Task: estimate the rev-vdW-DF2 result for rhombohedral Bi2TeI (space group No. 166).
Answer: enthalpy of formation -0.26 eV atom⁻¹

Q: What does r2SCAN+D4 give for rhombohedral molybdic oxide (space group No. 160)?
A: The enthalpy of formation is -2.07 eV atom⁻¹.
When MoO3 (molybdite, Pnma) is measured, the formation enthalpy is -745.2 kJ/mol (298 K).

Q: What does r2SCAN+rVV10 give for In3AlSe5S (space group P1)?
A: The enthalpy of formation is -0.76 eV atom⁻¹.

Task: estimate the r2SCAN+rVV10 result for RbSeCN (space group Cm).
Answer: enthalpy of formation -0.39 eV atom⁻¹

Q: What does r2SCAN give for glaserite-type K1.5Na0.5CrO4?
A: The enthalpy of formation is -2.14 eV atom⁻¹.

Task: estimate the r2SCAN+rVV10 result for monoclinic Al4CrO5(OH)5 (space group No. 8).
Answer: enthalpy of formation -2.41 eV atom⁻¹

Task: estimate the r2SCAN result for orthorhombic CaPtCd2 intermetallic (space group No. 62).
Answer: enthalpy of formation -0.62 eV atom⁻¹

Q: What does PBE give for rhombohedral strontium tin arsenide (SrSn2As2) (space group No. 166)?
A: The enthalpy of formation is -0.55 eV atom⁻¹.